Calculated properties

gas-phase reaction AsH2(vinyl) → AsH3 + C2H2 by CCSD(T)//PBE0-D3(BJ) (remark: not checked against measurements) => ΔH‡_298K for a single step 366.9 kJ/mol
the gas-phase ligand exchange SiH2Cl2 + Zn(C2H5)2 → SiHCl2CH2CH3 + ZnH(C2H5) by ωB97M-V//ωB97X-D3(BJ) (remark: not checked against measurements) => H(TS) − H(separated reactants) at 298 K on the singlet (S = 0) surface 98.9 kJ/mol
gas-phase reaction Te(tBu)2 + NH3 → Te(tBu)(NH2) + isobutane by CCSD(T)//PBE0-D3(BJ) (remark: not checked against measurements; the barrier from the reactants' complex may be much higher) => Δ‡H (one step, 298 K, from separated reactants) 244.2 kJ/mol
the gas-phase ligand exchange Pt(MeCp)(CH3)3 + SiH2Cl2 → Pt(MeCp)(CH3)2Cl + SiH2ClCH3 by PBE0-D3(BJ)//ωB97X-D3(BJ) (remark: not checked against measurements; part of the path wasn't followed, so the barrier may be higher) => H(TS) − H(separated reactants) at 298 K on the singlet (S = 0) surface 154.0 kJ/mol
the gas-phase abstraction TiCl4 + CH3 → TiCl3 + CH3Cl by PBE0-D3(BJ)//ωB97X-D3(BJ) (remark: the same calculation in ωB97M-V missed its lab check on activation energies) => H(TS) − H(separated reactants) at 298 K on the doublet (S = 1/2) surface 28.0 kJ/mol
the gas-phase reaction Si(OiPr)4 → Si(OH)(OiPr)3 + propene by CCSD(T)//PBE0-D3(BJ) (remark: not checked against measurements) => ΔH‡_298K for a single step 256.7 kJ/mol
the gas-phase silylation AlH(CH3)2 + Si2H6 → AlH(SiH3)(CH3) + SiH3CH3 by r2SCAN-D4//ωB97X-D3(BJ) (remark: not checked against measurements) => H(TS) − H(separated reactants) at 298 K on the singlet (S = 0) surface 109.3 kJ/mol
gas-phase reaction AsF3 + NH3 → AsF2(NH2) + HF by CCSD(T)//PBE0-D3(BJ) (remark: not checked against measurements; the barrier from the reactants' complex may be much higher) => Δ‡H (one step, 298 K, from separated reactants) 60.4 kJ/mol